| compound | system | method | remark | Ru 3d5/2 relative binding energy (substrate line set to zero) [eV] | initial-state Ru 3d5/2 chemical shift referenced to the substrate signal [eV] | screening component of the substrate-referenced ruthenium 3d5/2 binding-energy shift [eV] |
|---|---|---|---|---|---|---|
| bare (110) face of RuAl | surface Ru atom (bonded to 6 Al and 4 Ru, and to Cl of the adsorbate; 0.1 Å above the adsorbate-free surface's top heavy atom) beside reacted HCl (split into Cl (on Al and Ru) and H (on Ru)), surface coverage 1.00 nm⁻² | r²SCAN ΔSCF on r²SCAN+rVV10 geometries | its lab check passed, but had no case like this; other products may be lower | 0.00 | 0.13 | -0.13 |